DFT results

a-In–Ga–Zn–O with cation ratio In:Ga:Zn = 5:1:6, In atom (bonded to 5 O; 2.72 Å from the defect) at an O vacancy (charge +2; the missing O was bonded to 2 In and 2 Zn; nearest metals Zn at 2.0 Å, Zn at 2.4 Å, In at 2.4 Å, In at 2.7 Å and Zn at 3.0 Å) / LAK on r2SCAN geometries (remark: such values missed their lab check, which had only other elements; a learned potential made the glass) / C_Q (e²qQ/h) of ¹¹⁵In: 326 MHz
a-InGaZnO$_4$ at a low density of 5.24 g/cm³, In atom (with a share of the trapped electrons; neighbours O at 2.16, 2.21, 2.29 and 2.62 Å; nearest metal Zn at 3.09 Å; 3.19 Å from the defect) at an O vacancy holding one H (charge -1; as H on metal; the missing O was bonded to 1 In, 1 Ga and 1 Zn; nearest metals Ga at 1.7 Å, Zn at 1.9 Å, Zn at 2.9 Å, In at 3.2 Å and In at 3.6 Å) / HSE06 on r2SCAN geometries (remark: such values missed their lab check, which had only other elements; a learned potential made the glass; it may ionize in a larger cell; metals trap two of the electrons, and in HSE06 such forms are almost never as stable as charge +1) / C_Q (e²qQ/h) of ¹¹⁵In: -150 MHz / asymmetry parameter η of the electric field gradient tensor: 0.53
amorphous In-Ga-Zn oxide (In:Ga:Zn = 2:2:1), In atom (bonded to 6 O at 2.09 to 2.43 Å), defect-free, quenched sample 2 / r²SCAN (remark: such values missed their lab check, which had only other elements; a learned potential made the glass; the sign means little, as η is near 1) / C_Q (e²qQ/h) of ¹¹⁵In: 171 MHz / asymmetry parameter η of the electric field gradient tensor: 0.93
amorphous InGaO_x (In/Ga = 3/1), In atom (bonded to 7 O; to 5 O without the defect; 3.86 Å from the defect) at interstitial H (charge -1; as H on metal; nearest metals In at 1.8 Å, In at 2.0 Å, Ga at 3.3 Å, Ga at 3.4 Å and Ga at 3.5 Å) / LAK on r2SCAN geometries (remark: such values missed their lab check, which had only other elements; a learned potential made the glass; usually not the lowest form at this charge; includes a lasting rearrangement of the glass) / C_Q (e²qQ/h) of ¹¹⁵In: 272 MHz